Calculated properties

With r²SCAN, we obtain for BaCaTi2O6 (Amm2) an absolute value of eQV_zz/h at the calcium nucleus of 1.85 MHz, a highest zero-field quadrupole resonance frequency of the Ca nuclei of 0.386 MHz, an EFG tensor eigenvalue Vzz for Ti of 4.43 ×10²¹ V/m², an EFG asymmetry (Ti) of 0.01, an absolute value of eQV_zz/h at the titanium nucleus of 26.5 MHz and a highest zero-field quadrupole resonance frequency of the Ti nuclei of 5.67 MHz. With r²SCAN, we obtain for Co2BeGe (Fm-3m) a volume per atom of 10.1 Å^3/atom. Calculations on Pt₂CrS₆ (C2/m, No. 12) with r2SCAN + spin-orbit coupling yield a MAE/V of 0.56 MJ/m³, a magnetocrystalline anisotropy energy of 0.60 meV per magnetic atom and a net spin magnetization of 0.17 T. With r²SCAN, we obtain for Sc8P3Te3S (R-3m) a N_3d(EF) of Sc in states/(eV·Sc atom) of 0.76, a N_3p(EF) of P in states/(eV·P atom) of 0.053, a N_5s(EF) of Te in states/(eV·Te atom) of 0.005, a N_5p(EF) of Te in states/(eV·Te atom) of 0.083 and a N_3p(EF) of S in states/(eV·S atom) of 0.031. With r²SCAN, we obtain for Ta₂Ru₅P (Pbam, No. 55) an ε″ (interband, 0.5 eV) of 63, an ε″ (interband, 0.75 eV) of 42, an ε″ (interband, 1 eV) of 27, an ε″ (interband, 1.25 eV) of 29, an ε″ (interband, 1.5 eV) of 30 and an ε″ (interband, 2 eV) of 26. Calculations on SrYMnSe₄ (P2₁/m, No. 11) with r2SCAN+rVV10 yield an average QTAIM charge of Sr of 1.53 e, an average QTAIM charge of Y of 1.96 e, an average QTAIM charge of Mn of 1.01 e and an average QTAIM charge of Se of -1.12 e. Calculations on Tl₂MgNiF₆ (Fm3̄m, No. 225) with HSE yield a calculated smallest direct gap of 4.72 eV and a calculated band gap in the presence of spin-orbit coupling of 4.66 eV. Calculations on MgPt₂In₄ (R3̄m, No. 166) with r²SCAN yield an elastic stiffness constant C11 of 104 GPa, an elastic stiffness constant C12 of 57.4 GPa, an elastic stiffness constant C13 of 48.8 GPa, an elastic stiffness constant C33 of 118 GPa, an elastic stiffness constant C44 of 21.3 GPa and an elastic stiffness constant C14 of -6.6 GPa.